Computed values

[r2SCAN with HSE06 band edges + a polaron self-interaction correction] wurtzite AlN (P63mc), Si on N's site, with the pure elements as reservoirs (remark: not checked against measurements): formation energy with the Fermi level at midgap = 9.26 eV, lowest-formation-energy charge state at midgap = 0.00 e
[DFT (r2SCAN)] an O vacancy with added Cl near the interface of amorphous Al2O3 on bixbyite In2O3(001), 0.1 Å into the amorphous Al2O3 from interface 1 (remark: one site in one model; includes a wider rearrangement of the stack; not checked against measurements): energy gain on capture of a free Cl atom (positive if bound) without change of the charge state +1 = 2.44 eV
[PBEsol on HSE06 geometries] monoclinic HfO2, substitutional Cu on the Hf site, charge 0, spin 1/2, about C1 symmetry, nucleus: Hf with 7 O at 2.04 to 2.25 Å, 3.49 Å from the atom with the most spin (remark: hardly checked against measurements for such a metal; a lower, rearranged state exists; the isotropic part lacks core polarization): isotropic component of the ¹⁷⁷Hf hyperfine tensor = -6.81 MHz, dipolar ¹⁷⁷Hf hyperfine coupling constant T (A∥ = a_iso + 2T) = 0.37 MHz
[r2SCAN+rVV10] Sb2/H-Si(111), with one H on every top Si atom (remark: this method missed its lab check; reactions weren't searched for, so a lower one may exist): energy difference E(surface bonds broken) − E(lowest intact form) = -1.60 eV